First-principles data

Compound	Space group	Theory	Density [g/cm³]	Energy above competing phases [meV/atom]	Cohesive energy [eV/atom]	States at Fermi level [per eV per atom]
Mg-Ag-In compound Mg14AgIn	P4/mmm	DFT (r2SCAN)	2.69	34	1.86	0.38